{"compound": "TiWCr2C2", "space_group": "P4mm", "system": "(110) surface, 8.5 Å film", "method": "PBEsol", "remark": "doubtful", "surface energy σ [J m⁻²]": 2.3}
{"compound": "orthorhombic Ru₂Si", "space_group": "Pnma", "system": "neutral vacant Ru site (site 2 of 2), 24-atom cell", "method": "PW91", "density of states N(E) averaged over approximately E_F ± 0.4 eV [states/eV per atom]": 0.856}
{"compound": "wurtzite BeO", "space_group": "P63mc", "system": "(11-20) surface, 5.4 Å film", "method": "MACE-MPA-0 (machine-learned potential)", "surface energy σ [J m⁻²]": 1.5}
{"compound": "Y2Al3SnSi", "space_group": "Cm", "system": "(010) surface, 4.1 Å film", "method": "PBEsol", "work function [eV]": 4.2}
{"compound": "AgCu4Al5", "space_group": "Cm", "system": "neutral Al-on-Cu antisite (next to 7 Al and 4 Cu), 30-atom cell", "method": "PBEsol", "density of states N(E) averaged over approximately E_F ± 0.4 eV [states/eV per atom]": 0.234}
{"compound": "wurtzite InN", "space_group": "P63mc", "system": "(10-10) surface, 6.1 Å film", "method": "r2SCAN", "calculated electronic band gap [eV]": 0.8, "observed": "bulk InN (P63mc): band gap 0.7 eV (approximate)"}
{"compound": "(112̄0) rhombohedral LaAuO₂ surface", "space_group": "R3̄m", "system": "3.9 Å film", "method": "PBE", "mean NN distance [Å]": 2.066, "z_max − z_min of the slab's atomic positions [Å]": 1.899, "shortest nearest-neighbor distance [Å]": 2.001}
{"compound": "ordered In₀.₇₅Ga₀.₂₅Se", "system": "two-dimensional (2D) nanosheet", "method": "PBEsol", "remark": "doubtful", "electron affinity χ [eV]": 4.3}
{"compound": "(112̄0) trigonal Sn₂CGe surface", "space_group": "P3m1", "system": "5.9 Å film", "method": "PBE", "mean NN distance [Å]": 2.198, "z_max − z_min of the slab's atomic positions [Å]": 5.083, "shortest nearest-neighbor distance [Å]": 1.470}
{"compound": "(100) tetragonal gallium phosphate surface", "space_group": "I4̄", "system": "9.9 Å film", "method": "PBE", "IP [eV]": 8.4}
{"compound": "Ga3AlN4", "space_group": "P-43m", "system": "neutral Ga-on-Al antisite, 32-atom cell", "method": "PBEsol", "mean outward displacement of first-shell atoms from the defect site [Å]": 0.047, "maximum host-atom displacement [Å]": 0.047}
{"compound": "SnSi5Ge6", "space_group": "C2", "system": "Ga substituting for Sn, 1 in 4", "method": "PBEsol", "remark": "doubtful", "ΔE_sub [eV]": -0.2}
{"compound": "spinel zinc indate", "system": "neutral F interstitial, 28-atom cell", "method": "HSE06", "remark": "doubtful", "calculated largest spacing between adjacent energy levels near the Fermi level [eV]": 2.633, "total spin moment per cell [Bohr magnetons]": 0.000, "max. atomic spin moment m_s [Bohr magnetons]": 0.000}
{"compound": "(001) CrB-type strontium monosilicide surface", "system": "10.1 Å film", "method": "PBE", "work function [eV]": 2.9}
{"compound": "tetragonal Ag₆InSn", "space_group": "P4/mmm", "system": "neutral vacant Ag site (next to 8 Ag and 4 Sn), 32-atom cell, from the pure elements", "method": "PET-MAD-S 1.6 (machine-learned potential)", "E_f [eV]": 0.4}
{"compound": "CuO", "system": "(101) film, about 8 Å thick, with Se for the outermost O", "method": "r2SCAN", "remark": "doubtful: the cells may be in different spin or electronic states, so their differences needn't come from the stated change", "work function [eV]": 5.0}
{"compound": "K6ZnSe4", "space_group": "P63mc", "method": "PBE", "enthalpy of formation [eV/atom]": -1.1}
{"compound": "(110) tetragonal MnCo₂Pd surface", "space_group": "P4mm", "system": "5.8 Å film", "method": "PBE", "surface energy σ [J m⁻²]": 1.8}
{"compound": "Ga2Al3P4As", "space_group": "Cm", "system": "neutral Ga vacancy (site 1 of 2), 30-atom cell", "method": "PBE", "remark": "doubtful: the moment doesn't fit the electron count, so bands are partly filled on this k-mesh", "total spin moment per cell [Bohr magnetons]": 1.452, "max. atomic spin moment m_s [Bohr magnetons]": 0.221}
{"compound": "Sn₃S₂Te₄", "system": "two-dimensional (2D) nanosheet", "method": "PBE+D3", "remark": "doubtful", "work function [eV]": 5.2}
{"compound": "cubic barium titanate", "space_group": "Pm3̄m", "method": "PW91", "max. Γ phonon freq. (computed cell) [cm⁻¹]": 736.2}
{"compound": "orthorhombic TiPdSi₂", "space_group": "Pmn2₁", "method": "PBE", "density of states N(E) averaged over approximately E_F ± 0.2 eV [states/eV per atom]": 0.416}
{"compound": "(112̄0) rhombohedral Li₄Ag₂PbBi surface", "space_group": "R3m", "system": "11.8 Å film", "method": "r²SCAN+SOC", "remark": "doubtful: it includes the strain energy of another functional's geometry", "surface energy σ [J m⁻²]": 0.6}
{"compound": "WMoS3Se", "space_group": "Cm", "system": "sheet, 1 layer", "method": "PBE0@PBE", "remark": "doubtful", "IP [eV]": 6.4}